Calculated properties

Formula  System  Method  Remark  Molecular desorption activation energy from the local Arrhenius slope at 250 °C [eV]  Base-10 logarithm of the Arrhenius A factor for non-dissociative desorption in s⁻¹ at 250 °C  log10 of the first-order rate constant for molecular desorption in s⁻¹ at 150 °C  log10 of the first-order rate constant for molecular desorption in s⁻¹ at 250 °C  log10 of the first-order rate constant for molecular desorption in s⁻¹ at 350 °C  log10 of the first-order rate constant for molecular desorption in s⁻¹ at 450 °C
amorphous SiO2 dried to 1.4 free OH per nm², with strained Si atoms exposed  RuO4 adsorbed, surface cell area 1.45 nm²  transition-state theory on r2SCAN+rVV10  not checked against measurements; one patch of a glass that a learned potential made; the slab has a lower form  0.78  16.7  7.4  9.2  10.4  11.2